Formula, Symmetry, System, Functional, Isotropic ¹³C hyperfine coupling constant [MHz], ¹³C anisotropic hyperfine parameter b (A∥ = a + 2b) [MHz], Spin density integrated over the atom's Voronoi cell [electrons], s-projected spin magnetization within the atom's PAW sphere [electrons], Spin-up minus spin-down p occupation in the atom's PAW sphere [electrons]
4H-SiC, "P63mc, #186", "nearest-neighbor C_Si–V_Si pair, 4H polytype, charge -2, spin 1, on the hexagonal site of Si and the quasi-cubic site of Si, about C1 symmetry, nucleus: C with 3 Si at 1.80 to 1.81 Å, 3.39 Å from the atom with the most spin", HSE06, 36.0, 14.1, 0.315, 0.015, 0.163